Simulation summary

| Formula | Symmetry | Functional | Bulk elastic modulus [GPa] | expt. |
|---|---|---|---|---|
| CsFeI2Br | C2/m | DFT-r2SCAN | 8 | - |
| monoclinic Al3As2BiGaP | Cm | PET-OMAD-S (machine-learned potential) | 60 | - |
| V4AuSiC2 | P-6m2 | SevenNet-l3i5 (machine-learned potential) | 195 | - |
| trigonal CHfInNb | P-3m1 | DFT-PBEsol | 156 | - |
| tetragonal GaMoRh6 | P4/mmm | PET-MAD-S 1.6 (machine-learned potential) | 232 | - |
| monoclinic AgAl2Cu9Ni3 | Cm | PET-OMat-S (machine-learned potential) | 140 | - |
| MgCu2SiS2Te2 | Fmm2 | DFT-r2SCAN | 62 | - |
| Ag2CuSnTe4 | I-42m | DFT-PBEsol | 51 | - |
| SrCuFeCoF8 | Cmm2 | PET-OMat-S (machine-learned potential) | 67 | - |
| monoclinic ordered BaAs2.5P0.5 | Cm | DFT-r2SCAN | 40 | - |
| tetragonal O10TaV3 | P-4m2 | PET-OMat-S+D3(BJ) (machine-learned potential) | 58 | - |
| monoclinic ordered In0.25Ga0.75S | Cm | r2SCAN+D3(BJ) | 38 | - |
| monoclinic BaCaPbSe4Sr | P2/m | DFT-r2SCAN | 46 | - |
| SrCO3 | P21/m | SevenNet-l3i5 (machine-learned potential) | 56 | SrCO3 (strontianite (aragonite type), Pnma): bulk modulus = 59 GPa (single crystal, 298 K, adiabatic, aggregate from single-crystal stiffnesses, Brillouin spectroscopy) |
| Rb5CuSb2 | R-3m | DFT-HSE06 | 16 | - |
| orthorhombic CdMgSTe | Pmc2_1 | DFT-PBEsol | 48 | - |
| hexagonal Co3CuNi3 | P6_3/m | EAM (force field) | 168 | - |
| orthorhombic B8Co3Fe5 | Pmm2 | SevenNet-l3i5 (machine-learned potential) | 272 | - |
| orthorhombic Hf5Ru6Zr | Cmmm | DFT-PBEsol | 211 | - |
| tetragonal Co2MnSn | P4/mmm | MACE-MPA-0 (machine-learned potential) | 179 | - |
| tetragonal Cu2LiSe4Ta | P-42m | DFT-r2SCAN | 23 | - |
| monoclinic AuCsSeTe2 | C2/c | DFT-PBEsol | 16 | - |
| orthorhombic MgNi3PdPt4 | Fmm2 | MACE-MPA-0 (machine-learned potential) | 182 | - |
| tetragonal GaRh2SnTa8 | P422 | PET-OMAD-S (machine-learned potential) | 199 | - |